{"formula": "O-site F in amorphous Ga-Zn mixed oxide ([Ga]:[Zn] = 5:1)", "case": "at the oxygen site whose three bonds to gallium measured 1.85, 1.85 and 1.89 Å before defect formation", "xc": "DD-PBE0", "remark": "a learned potential made the glass; not checked against measurements; one site in one model; it settled at another place or with other bonds", "Fermi level, counted upwards from the conduction band minimum, at which the ion takes two electrons and parts into a neutral O vacancy and a distant ion (charge +1) [eV]": -0.68}
{"formula": "Pmc21 MgZnO2 doped with 1.3×10^21 cm^-3 Ce on Zn sites (6.25% substitution)", "case": "neutral dopants arranged periodically in an ordered alloy, fixed undoped r2SCAN cell, without spin-orbit interaction", "xc": "LAK on r²SCAN geometries", "remark": "the same calculation in HSE06 missed its lab check", "Fermi level above the valence band edge [eV]": 3.953, "rise of the absorption edge [eV]": 1.110, "optical effective mass of the electrons [m_e]": 0.553, "unscreened plasma energy [eV]": 1.82}
{"formula": "amorphous multicomponent oxide with In, Ga and Zn cations in a mole ratio of 1:2:1", "case": "Ga atom (bonded to 4 O; 2.47 Å from the defect) at an O vacancy holding two H (charge +2; as one H on metal and a hydroxyl; the missing O was bonded to 1 In, 1 Ga and 1 Zn; nearest metals Zn at 1.9 Å, Ga at 2.1 Å, In at 2.9 Å, Ga at 3.3 Å and Ga at 3.3 Å)", "xc": "HSE06 on r²SCAN geometries", "remark": "such values missed their lab check; a learned potential made the glass", "quadrupole coupling C_Q of ⁷¹Ga [MHz]": -22.5}
{"formula": "nitrided SiO2 on the polar faces of 4H-SiC", "case": "O atom (bonded to 3 Si at 1.76 to 1.79 Å; 4.5 Å from the defect's centre; 5.4 Å into the amorphous SiO2 from the interface at the Si face (0001) of 4H-SiC) at an O vacancy (charge +2; 2.3 Å into the amorphous SiO2 from the interface at the C face (000-1) of 4H-SiC) in a stack", "xc": "HSE06 ΔSCF", "remark": "atoms' shifts narrowly missed their lab check; one small model of the interface; not converged with the cell's size", "core-level O 1s binding-energy shift (relative to the same atom without the defect) [eV]": 3.59}
{"formula": "gaseous SnMe(OMe)2", "case": "name: dimethoxo(methyl)tin", "xc": "G0W0@ωB97X-D3(BJ)//ωB97X-D3(BJ)", "remark": "not checked against measurements", "binding energy of occupied level 7 (counted from the highest, with levels of like energy grouped) [eV]": 12.1, "binding energy of occupied level 8 (counted from the highest, with levels of like energy grouped) [eV]": 12.7, "binding energy of occupied level 9 (counted from the highest, with levels of like energy grouped) [eV]": 14.2, "binding energy of occupied level 10 (counted from the highest, with levels of like energy grouped) [eV]": 14.5, "binding energy of occupied level 11 (counted from the highest, with levels of like energy grouped) [eV]": 14.8, "binding energy of occupied level 12 (counted from the highest, with levels of like energy grouped) [eV]": 15.2}
{"formula": "4H-silicon carbide", "case": "Cl–Be defect pair (Cl_C–Be_Si), 4H polytype, charge 0, spin 1/2, on the hexagonal site of C and the quasi-cubic site of Si, about C1 symmetry, nucleus: C with 4 Si at 1.88 to 1.90 Å, 4.4 Å from the atom with the most spin", "xc": "r²SCAN on HSE06 geometries", "net spin on the atom (in its Voronoi cell) [electrons]": 0.016}
{"formula": "the reaction SiF3CH3* → SiF2CH3* + F* on Si/Ti-terminated Ti5Si3(0001)", "xc": "optB88-vdW//rev-vdW-DF2", "remark": "the same calculation in rev-vdW-DF2 missed its lab check; the program warned about an electronic state", "activation barrier from the adsorbed reactant [eV]": 0.03, "energy of the transition state relative to the gas-phase reactant [eV]": -1.38}
{"formula": "bare Cu(111) slab", "case": "one impact of a neutral 25 eV Kr atom, projectile launched perpendicular to the surface, aimed to miss one top-layer copper atom by 0.71 Å and another by 1.90 Å, 0 K target, depths taken from the highest host atom, negative above it", "xc": "r²SCAN molecular dynamics", "remark": "one trajectory, not a mean", "depth of the projectile (at 54.4 fs) [Å]": -0.87, "depth of the projectile (at 95.3 fs) [Å]": -0.84, "depth of the projectile (at 175.7 fs) [Å]": -1.96, "depth of the projectile (at 247.4 fs) [Å]": -3.21, "depth of the projectile (at 285.3 fs) [Å]": -3.88, "depth of the projectile (at 355.7 fs) [Å]": -5.11}
{"formula": "Ga-Zn-O in the amorphous phase (Ga:Zn at. ratio 1:2)", "case": "Zn atom (bonded to 4 O; 3.35 Å from the defect) at an O vacancy (charge 0; the missing O was bonded to 1 Ga and 3 Zn; nearest metals Zn at 1.5 Å, Ga at 1.7 Å, Zn at 2.2 Å, Zn at 2.2 Å and Zn at 3.3 Å)", "xc": "HSE06 on r²SCAN geometries", "remark": "such values missed their lab check; a learned potential made the glass", "quadrupole coupling C_Q of ⁶⁷Zn [MHz]": -20.1}
{"formula": "amorphous In-Ga oxide (In:Ga = 1:1)", "case": "O atom (bonded to 1 In and 3 Ga; to 3 Ga without the defect; 3.38 Å from the defect) at an O vacancy (charge 0; the missing O was bonded to 1 In and 2 Ga; nearest metals Ga at 1.5 Å, Ga at 1.7 Å, In at 2.3 Å, In at 3.5 Å and In at 3.6 Å)", "xc": "HSE06 on r²SCAN geometries", "remark": "such values missed their lab check; a learned potential made the glass; the sign means little, as η is near 1", "quadrupole coupling C_Q of ¹⁷O [MHz]": -3.93}
{"formula": "Ir(111), with a quarter layer of O in fcc hollows (2×2)", "case": "surface Ir atom (bonded to 9 Ir, and to Cl of the adsorbate; 1.2 Å below the adsorbate-free surface's top heavy atom; one of 3 alike) beside reacted WOCl4 (split into Cl3OW (on Ir and O) and Cl (on Ir)), coverage 0.98 per nm²", "xc": "r²SCAN on r²SCAN+rVV10 geometries", "remark": "other products may be lower", "Bader charge of Ir (ground state) [e]": 0.14, "Bader charge of Ir (with the core hole, counting its charge) [e]": -0.03, "range of the initial-state Ir 4f7/2 shifts over the like atoms (highest less lowest) [eV]": 0.22}
{"formula": "HfZrO4 (HZO)", "sg": "No. 7", "case": "H–W defect pair (H_i–W_Hf), M_tot = 2 μ_B at q = +1, M_tot = 1 μ_B at q = 0, metastable state at q = +1", "xc": "r2SCAN", "remark": "a lower electronic state was found; one vibration describes it poorly; such values missed their lab check", "Huang Rhys factor (charge +1, from the geometry of charge 0)": 33, "effective phonon energy (charge +1, along the +1/0 configuration coordinate) [meV]": 81, "effective phonon energy (charge 0, along the +1/0 configuration coordinate) [meV]": 86}
{"formula": "5-fold site of α-AlF3(01-12)", "case": "ligand transfer F* + SiCl2(CH3)2 → Cl* + SiFCl(CH3)2, which hands Cl to a top Al atom (originally bonded to 5 F), periodic surface cell, 1.92 nm² in area", "xc": "RPBE//r²SCAN+rVV10", "remark": "not checked against measurements", "energy of the most strongly bound state found (relative to the separated reactants) [eV]": -0.46}
{"formula": "bare tetragonal SrTiO3(001), SrO-ended", "case": "etch step SOCl2(g) → Cl (on 4 Sr) + SOCl (on 1 O and 3 Sr), with the surface's Ti-O, Sr-O, Sr-O and Sr-O parted (SOCl2 breaking its S-Cl bond), 1.21 nm² cell", "xc": "r²SCAN+rVV10", "remark": "the saddle covers only a later part of the step; the saddle may be that of another motion", "Bader charge of the reacting Sr atom at the transition state [e]": 1.62, "Bader charge of the reacting O atom at the transition state [e]": -1.39, "Bader charge of the reacting S atom at the transition state [e]": 2.35, "Bader charge of the reacting Cl atom at the transition state [e]": -0.83}
{"formula": "wurtzite aluminum nitride", "case": "vacancy–Li defect pair (V_N–Li_Al), charge +2, spin 1/2, about Cs symmetry, nucleus: N with 4 Al at 1.89 to 1.90 Å, 2.9 Å from the atom with the most spin, mean of 2 alike", "xc": "PBEsol on HSE06 geometries", "isotropic ¹⁴N hyperfine coupling a [MHz]": 1.99, "axial ¹⁴N hyperfine coupling b (A∥ = a + 2b) [MHz]": 2.82, "quadrupole coupling eQVzz/h of ¹⁴N [MHz]": 0.33, "net spin on the atom (in its Voronoi cell) [electrons]": 0.053}
{"formula": "amorphous multicomponent oxide with In, Ga and Zn cations in a mole ratio of 1:4:1", "case": "O atom (bonded to 2 Ga and 1 Zn; 3.42 Å from the defect) at an O vacancy (charge +2; the missing O was bonded to 1 In, 2 Ga and 1 Zn; nearest metals Ga at 1.9 Å, Zn at 2.2 Å, In at 2.3 Å, Ga at 2.4 Å and Ga at 3.5 Å)", "xc": "HSE06 on r²SCAN geometries", "remark": "such values missed their lab check; a learned potential made the glass; includes a lasting rearrangement of the glass", "quadrupole coupling C_Q of ¹⁷O [MHz]": 3.98}